Simulation summary

Within B3LYP-D4/C-PCM, the second transition state in the aqueous cleavage of the Ti-N bond of Ti(NH2)3-NHTi(NH2)3 (a cluster model of a nitrogen-rich nitride of Ti) by HF (3 further explicit waters, etchant at 1 mol/L, a path on which the metal first binds the new group; at this point: Ti-N breaks) is found to have a Ti-N bond distance (bond to the leaving group) of 3.323 Å and an imaginary frequency magnitude of 39 cm-1.

Within ωB97X-D3(BJ), an intermediate of the gas-phase ligand exchange Ti(N(CH3)2)3Cp + BH3 → TiH(N(CH3)2)2Cp + BH2N(CH3)2 (singlet, with both the old and the new bonds) is found to have a scissile Ti–N bond distance of 2.13 Å, a MBO of the Ti–N bond that breaks in the reaction of 0.53, a scissile B–H bond distance of 1.27 Å, a MBO of the B–H bond that breaks in the reaction of 0.67, a r(Ti–H) for the bond made in the reaction of 1.95 Å and a Mayer bond order for the titanium–hydrogen bond established in the course of the reaction of 0.33.

Within ωB97X-D3(BJ), an intermediate of the gas-phase protolysis Ti(N(CH3)2)3Cp + HCl → Ti(N(CH3)2)2CpCl + HN(CH3)2 (singlet, whose only reacting bonds are the old Ti-N and the new H-N, off the path) is found to have a scissile Ti–N bond distance of 2.13 Å, a MBO of the Ti–N bond that breaks in the reaction of 0.59, a scissile H–Cl bond distance of 1.91 Å, a MBO of the H–Cl bond that breaks in the reaction of 0.39, a r(Ti–Cl) for the bond made in the reaction of 3.99 Å and a Mayer bond order for the titanium–chlorine bond established in the course of the reaction of 0.11.

Within B3LYP-D4/C-PCM, the intermediate in the aqueous cleavage of the Ti-N bond of Ti(OH)3-NHTi(OH)3 (a cluster model of the oxidised surface of a nitride of Ti) by F⁻ (3 further explicit waters, etchant at 1 mol/L, a path on which the metal first binds the new group; at this point: with the bond whole and a new group other than water on the metal) is found to have a Ti-N bond distance (bond to the leaving group) of 2.145 Å, a titanium–fluorine distance in the new bond of 1.913 Å and a ∠(new ligand–central atom–leaving group) of 140 °.

the second transition state in the aqueous cleavage of the Ti-N bond of Ti(OH)3-NHTi(OH)3 (a cluster model of the oxidised surface of a nitride of Ti) by Cl⁻ (3 further explicit waters, etchant at 1 mol/L, a path on which the metal first binds the new group; at this point: 2 H transfers) was studied in B3LYP-D4/C-PCM, where its Ti-N bond distance (bond to the leaving group) equals 2.180 Å and its imaginary frequency magnitude equals 1193 cm-1.

Within ωB97X-D3(BJ), gaseous Ti(NCO)(OMe)3⁺ (doublet, cation of: (isocyanato)trimethoxotitanium) is found to have a Ti–N distance of 1.868 Å, a shortest center-to-ligand Ti-O distance of 1.721 Å, a largest Ti–O separation between centre and ligand of 2.058 Å, a minimum N-Ti-O angle of 104 °, a maximum N–Ti–O valence angle of 114 ° and a narrowest O–Ti–O angle of 105 °.

Within ωB97X-D3(BJ), the transition state of the gas-phase silylation Ti(N(CH3)2)4 + Si2H6 → Ti(N(CH3)2)3(SiH3) + SiH3N(CH3)2 (singlet path) is found to have a r(Ti–N) for the bond being broken of 2.20 Å, a Mayer bond order (MBO) of the Ti–N bond being broken of 0.37, a length of the breaking Si–Si bond of 2.59 Å, a Mayer bond-order index for the dissociating Si-Si bond of 0.58, an interatomic distance R(Ti-Si) of the incipient bond of 2.82 Å and a MBO(Ti···Si) for the bond being formed of 0.45.

gaseous Ti(NMe2)(OH)3⁻ (doublet, anion of: (dimethylamido)trihydroxotitanium) was studied in ωB97X-D3(BJ), where its Ti–N distance equals 1.982 Å, its shortest center-to-ligand Ti-O distance equals 1.923 Å, its largest Ti–O separation between centre and ligand equals 1.951 Å, its minimum N-Ti-O angle equals 101 °, its maximum N–Ti–O valence angle equals 110 ° and its narrowest O–Ti–O angle equals 110 °.